Q: What does PBE+D3 give for a sheet of Ga2STe2 (remark: doubtful)?
A: The work function is 5.5 eV.

Task: estimate the PBEsol result for a two-dimensional structure of RuOCl2 (+2% biaxial strain in its plane).
Answer: work function 5.9 eV

Task: estimate the PBE result for a two-dimensional structure of TeMoO6 (+4.5% biaxial strain in its plane) (remark: doubtful).
Answer: work function 8.3 eV

Q: What does optB86b-vdW give for a two-dimensional structure of TiOCl?
A: The work function is 5.3 eV.

Q: What does PBE+D3(BJ) give for a sheet of Mo2SeTe3 (+3% biaxial strain in its plane) (remark: doubtful)?
A: The work function is 4.6 eV.

Task: estimate the PBEsol result for a two-dimensional structure of Sn2CrWTe6 (on the lattice of Ge2CrWTe6).
Answer: work function 4.4 eV

Task: estimate the LDA result for a sheet of Nb2W2S4Te3Se (remark: doubtful).
Answer: work function 5.8 eV

Task: estimate the LDA result for a two-dimensional structure of SnMoSe4 (on the lattice of SnMoS4).
Answer: work function 5.2 eV

Task: estimate the RPBE result for a two-dimensional structure of MoReS4.
Answer: work function 4.4 eV

Task: estimate the r2SCAN result for a two-dimensional structure of MoReS2Se2 (remark: doubtful).
Answer: work function 4.2 eV

Q: What does PBEsol give for a two-dimensional structure of FeGa2S4 (+2.25% biaxial strain in its plane)?
A: The work function is 4.4 eV.

Q: What does r2SCAN give for a two-dimensional structure of ZrSnSe4?
A: The work function is 6.0 eV.

Task: estimate the PBE result for a sheet of HfNbS4.
Answer: work function 5.4 eV

Q: What does PBEsol give for a two-dimensional structure of NbSSe (remark: doubtful)?
A: The work function is 5.9 eV.

Task: estimate the r2SCAN result for a two-dimensional structure of HfSnTe4.
Answer: work function 5.5 eV

Q: What does PBEsol give for a sheet of Hf4SeS3Te4 (remark: doubtful)?
A: The work function is 4.7 eV.

Task: estimate the PBEsol result for a two-dimensional structure of RuBr3.
Answer: work function 5.5 eV

Task: estimate the PBEsol result for a two-dimensional structure of CuGeO2 (remark: doubtful).
Answer: work function 4.9 eV

Task: estimate the AM05 result for a sheet of CoTe2.
Answer: work function 4.7 eV

Task: estimate the r2SCAN result for a two-dimensional structure of BSb.
Answer: work function 4.0 eV

Task: estimate the rSCAN result for a two-dimensional structure of SnGeS2TeSe.
Answer: work function 5.4 eV

Q: What does PBEsol give for a two-dimensional structure of VTe2?
A: The work function is 4.6 eV.

Task: estimate the PBEsol result for a two-dimensional structure of TbLaTe6.
Answer: work function 4.9 eV

Task: estimate the PBE result for a two-dimensional structure of Re2S3Se (remark: doubtful).
Answer: work function 4.3 eV